Ag3TaS4 in P-43m, Ni on Ta's site | r²SCAN+rVV10 with HSE06 band edges (remark: further charges may be stable) | unpaired electron count at charge +1 0.00 | unpaired electron count at charge -1 2 | unpaired electron count at charge -3 2
alpha-calcium fluoride, O at the F position paired with Na at the Ca position | PBE0 (remark: the host may rearrange around Na_Ca–O_F(+1); the host may rearrange around O_F(+1)) | E<sub>bind</sub> (energy released on pairing) for Na<sub>Ca</sub> (q = 0) + O<sub>F</sub> (q = +1) ⇌ (Na<sub>Ca</sub>–O<sub>F</sub>) (q = +1) 1.50 eV
Y2SiO5 in P21/c, (010) surface, ending in O over Y2O2, from the bulk band edges | r2SCAN meta-GGA | E<sub>vac</sub> − E<sub>CBM</sub> 1.42 eV
aluminum fluoride in Cmcm, Cu interstitial, Δμ at the growth limit of lowest defect ΔH<sub>f</sub> | r²SCAN with HSE06 band edges | E<sub>form</sub> (E<sub>F</sub> at midgap) 2.09 eV
W<sub>3</sub>B<sub>2</sub> in P4/mbm, (201) surface, B-terminated, with W beneath | r2SCAN meta-GGA | tensile surface stress τ averaged over in-plane directions 4.3 N/m
K<sub>2</sub>MoO<sub>3</sub>S in C2/m, (100) surface, K-terminated, with O beneath | r2SCAN meta-GGA | surface energy 0.36 J/m2
ZnO, S migration by the vacancy mechanism, wurtzite, on O's site, paired with a vacancy of O, charge 0 | HSE06 hybrid DFT (remark: In r2SCAN, at the highest saddle, a mostly filled level lies 0.18 eV above the host's conduction edge, so with that method's gap the defect may not hold this charge there; this method missed its lab check) | activation energy for migration in the (0 0 1) plane 2.93 eV
CuMg2GaS4 in I-42m, (001) surface, ending in half a plane of Mg over 2 S, from the bulk band edges | HSE06 hybrid DFT | E<sub>vac</sub> − E<sub>CBM</sub> 4.38 eV
In2SbAs in I-42d, neutral In vacancy, In-rich | r²SCAN+rVV10 | ΔE<sub>f</sub> 2.86 eV
LaFeRhGe<sub>2</sub> in I-4m2, (001) surface, terminated by half a layer of La, with Ge beneath | r2SCAN meta-GGA | tensile surface stress τ averaged over in-plane directions 0.1 N/m
BiMg<sub>2</sub>O<sub>2</sub>(PO<sub>4</sub>) in Pnma, Bi vacancy | r²SCAN with HSE06 band edges | emission FWHM at 300 K for electron capture in charge state -2 0.64 eV
CuCdGaS<sub>3</sub> in Cm, Ga vacancy, Δμ at the growth limit of lowest defect ΔH<sub>f</sub> | r²SCAN with HSE06 band edges (remark: further charges may be stable) | formation energy at the VBM for charge state +1 2.27 eV | formation energy at the VBM for charge state -1 2.29 eV | formation energy at the VBM for charge state -2 2.82 eV | formation energy at the VBM for charge state -3 4.22 eV
Cu<sub>3</sub>AsS<sub>4</sub> in Pmn2<sub>1</sub>, (100) surface, Cu<sub>2</sub>S<sub>2</sub>-terminated, with CuAsS<sub>2</sub> beneath, from the bulk band edges | HSE06 hybrid DFT | E<sub>vac</sub> − E<sub>CBM</sub> 5.25 eV
MoGa<sub>4</sub> in Im-3m, (100) surface, terminated by half a layer of Mo, with 4 Ga beneath | r2SCAN meta-GGA | tensile surface stress τ averaged over in-plane directions 0.9 N/m
zinc-blende AlAs in F-43m, N on As's site, in the growth that favours it most | r²SCAN with HSE06 band edges | E<sub>form</sub> (E<sub>F</sub> at midgap) 2.15 eV
C<sub>8</sub>H<sub>8</sub>CoN<sub>4</sub>O<sub>2</sub>S<sub>2</sub> in P2<sub>1</sub>/c | HSE06 hybrid DFT | calculated 1L band gap 2.61 eV